Computed values

[HSE] Mg2SeI2, Te substituting for Se in a sheet, 1 in 7: ionization potential = 6.76 eV
[GGA-PBEsol] Sn2BiSbSe5 [Cm], (010) surface, 5.8 Å film: ionization potential = 4.52 eV
[BEEF-vdW] CuNaBrI [P3m1, No. 156], (11-20) facet, 4.3 Å film: ionization potential = 5.15 eV
[DFT-LDA] Sn2ZnO3 [Pmn21], sheet, 2 layers: ionization potential = 5.19 eV
[TASK] Li2CdGeS4 [Pmn21], (110) surface, 10.2 Å film: ionization potential = 6.15 eV
[HSE] Al4GaP2As3 [R3m, No. 160], (11-20) facet, 5.9 Å film: ionization potential = 5.86 eV
[PBEsol+D3] ZnCd2Se3 [Cmc21, No. 36], (110) facet, 12.3 Å film: ionization potential = 5.77 eV
[GGA-PBEsol] Sr2AuN [R3m], (11-20) surface, 7.6 Å film: ionization potential = 1.96 eV
[DFT-LDA] Sn2Ge3C [Imm2, No. 44], (100) facet, 9.7 Å film: ionization potential = 4.55 eV
[DFT-LDA] SrLiP [P-6m2, No. 187], (11-20) facet, 10.6 Å film: ionization potential = 3.34 eV
[HSE] magnesium nitride (Mg3N2) [R-3c, No. 167], (11-20) facet, 5.4 Å film: ionization potential = 3.21 eV
[rVV10] LaFAt2 [R3m], sheet, 2 layers (remark: doubtful: the result may have an error that comes from the set-up or the analysis): ionization potential = 5.79 eV